{"formula": "thermal ALD of Ni2Si on Ni-terminated δ-Ni2Si(100) (axes b < a < c) from NiCp2, then Si3H8", "case": "doses: 10 Pa for 2 s then 100 Pa for 10 s, with 5 s purges", "xc": "a mean-field microkinetic model on r2SCAN+rVV10//rev-vdW-DF2 (worse than guessing on published processes)", "remark": "this model missed its lab check; the model has no sink for the precursor's carbon, so any that stays limits growth; saturation is unsure, as dense layers rebuild the surface; no growth of Ni2Si, with solid SiC favoured; that may be false, as this functional puts deposition too far uphill", "net Ni atom uptake per ALD cycle at 100 °C [atoms/nm²]": 0.00, "net Si atom uptake per ALD cycle at 100 °C [atoms/nm²]": 0.00, "net Ni atom uptake per ALD cycle at 300 °C [atoms/nm²]": 0.00, "net Si atom uptake per ALD cycle at 300 °C [atoms/nm²]": 0.00}
{"formula": "thermal ALD of NiSi on Ni/Si-terminated NiSi(111) from Ni(PF3)4, then SiHCl3, then H2", "case": "doses: 10 Pa for 2 s then 100 Pa for 10 s then 100 Pa for 10 s, with 5 s purges", "xc": "a mean-field microkinetic model on r2SCAN+rVV10//rev-vdW-DF2 (worse than guessing on published processes)", "remark": "this model missed its lab check; no growth of NiSi; that may be false, as this functional puts deposition too far uphill", "net Ni atom uptake per ALD cycle at 100 °C [atoms/nm²]": 0.00, "net Si atom uptake per ALD cycle at 100 °C [atoms/nm²]": 0.00, "net Ni atom uptake per ALD cycle at 200 °C [atoms/nm²]": 0.00, "net Si atom uptake per ALD cycle at 200 °C [atoms/nm²]": 0.00, "net Ni atom uptake per ALD cycle at 300 °C [atoms/nm²]": 0.00, "net Si atom uptake per ALD cycle at 300 °C [atoms/nm²]": 0.00}